Calculated properties

crystal & symmetry & system & functional & result \\
\hline
WSSe & R3m, rhombohedral & 2D sheet, 4L & PBE+D3(BJ) & average nearest-neighbor distance ⟨dNN⟩ 2.454 angstrom; thickness between the outermost atoms 21.96 angstrom; avg. interlayer spacing 6.231 angstrom \\
1T-platinum(IV) selenide & P-3m1, trigonal & 2D sheet, 2L & LDA & CBM depth below vacuum 4.88 eV \\